DFT results

[LDA] In3PtLaMg (space group Pmma, no. 51), (001) biaxial strain, ε = -4.5%: density of states within about 0.4 eV of the Fermi energy = 0.366 states/eV per atom
[rSCAN] ordered Ga1.25Al0.75NAs (space group R3m, no. 160): density of states within about 0.4 eV of the Fermi energy = 0.056 states/eV per atom
[HSE06] Nb12Li7S24 (space group P-1, no. 2): density of states within about 0.4 eV of the Fermi energy = 0.288 states/eV per atom
[optB88-vdW] NbTa2TiS8 (space group P2/m, no. 10), under +1.8% shear between [100] and [001]: density of states within about 0.4 eV of the Fermi energy = 0.496 states/eV per atom
[r2SCAN+rVV10] SnW2TaS8 (space group P3m1, no. 156), +3% [11-20] uniaxial strain: density of states within about 0.4 eV of the Fermi energy = 0.200 states/eV per atom
[BEEF-vdW] mu-Co6Nb7, external pressure of 4 GPa: density of states within about 0.4 eV of the Fermi energy = 1.074 states/eV per atom
[BEEF-vdW] ordered MgPt2Al0.5Ga1.5 (space group Fmm2, no. 42): density of states within about 0.4 eV of the Fermi energy = 0.357 states/eV per atom
[PBEsol] Mn2IrRh2PtAl2 (space group P-4m2), P-4m2 order with 67% unlike pairs: density of states within about 0.4 eV of the Fermi energy = 0.393 states/eV per atom, DOS spin polarization near EF = 47.30 %, maximum local spin moment = 3.603 μ_B, relative energy vs. the P-4m2 ordering with 100% heteroatomic pairs = 8.645 meV atom⁻¹
[r2SCAN] Pd4Hf3Si4 (space group Immm, no. 71), constrained to the Nb3Pd4Si4 lattice (remark: doubtful: the average over energy may be far from the value at the Fermi level itself, and can even change the other way): density of states within about 0.4 eV of the Fermi energy = 0.296 states/eV per atom
[vdW-DF2] PbSi6C3Ge4 (space group R3m, no. 160): density of states within about 0.4 eV of the Fermi energy = 0.105 states/eV per atom
[PBEsol] Ni4CuAgIn6 (space group P2/m), +1.6% uniaxial strain along [100]: density of states within about 0.4 eV of the Fermi energy = 0.454 states/eV per atom, strain-induced change in total energy = 1.908 meV atom⁻¹, axial stress under uniaxial loading (tensile positive) = 2.023 GPa
[r2SCAN+SOC] Ni6HfGe6 (space group P6/mmm, no. 191), (0001) biaxial strain, ε∥ = +1.5%, ε⊥ = 0: density of states within about 0.4 eV of the Fermi energy = 0.558 states/eV per atom, strain-induced change in total energy = 6.381 meV atom⁻¹, mean biaxial stress (tension positive) = 4.960 GPa
[PBEsol] Ga8NiCuRh6 (space group I4/mmm, no. 139): density of states within about 0.4 eV of the Fermi energy = 0.385 states/eV per atom
[HSE06] ordered Ba0.5Ca0.5Cu4As2 (space group C2/m, no. 12): density of states within about 0.4 eV of the Fermi energy = 0.265 states/eV per atom
[OFR2] Rh3SnTa12 (space group Fm-3, no. 202): density of states within about 0.4 eV of the Fermi energy = 0.893 states/eV per atom
[r2SCAN+rVV10] BaSrCaFeO6 (space group P4/nmm): density of states within about 0.4 eV of the Fermi energy = 0.338 states/eV per atom, DOS spin polarization near EF = -88.33 %, maximum local spin moment = 2.392 μ_B
[HSE06] Si7C5Ge2 (space group R3m), at 1 GPa: density of states within about 0.4 eV of the Fermi energy = 0.155 states/eV per atom
[OFR2] NiCr3N (space group P-4m2, no. 115): density of states within about 0.4 eV of the Fermi energy = 1.195 states/eV per atom
[HSE06] Zr3SnSe6Te2 (space group P3m1, no. 156), external pressure of 4.5 GPa: density of states within about 0.4 eV of the Fermi energy = 0.149 states/eV per atom
[PBEsol] MoW4Nb3 (space group P4/mmm, no. 123): density of states within about 0.4 eV of the Fermi energy = 0.521 states/eV per atom
[OFR2] Cu3Au-type Ni3Pt, in the ferromagnetic phase: density of states within about 0.4 eV of the Fermi energy = 1.383 states/eV per atom, DOS spin polarization near EF = -54.80 %, maximum local spin moment = 0.737 μ_B
[PBEsol] MgIn2SiSn2 (space group Ibam, no. 72), constrained to the MgIn2GaSn2 lattice: density of states within about 0.4 eV of the Fermi energy = 0.402 states/eV per atom
[optB88-vdW] Sr3Au2Sn3Pb (space group P1), Cm order with 67% unlike pairs: density of states within about 0.4 eV of the Fermi energy = 0.384 states/eV per atom
[r2SCAN] In4Al8Fe9 (space group P1, no. 1), (100) biaxial strain, ε∥ = +2.25%, ε⊥ = 0: density of states within about 0.4 eV of the Fermi energy = 0.425 states/eV per atom, DOS spin polarization near EF = -39.52 %, maximum local spin moment = 2.648 μ_B, strain-induced change in total energy = 11.56 meV atom⁻¹, mean biaxial stress (tension positive) = 4.944 GPa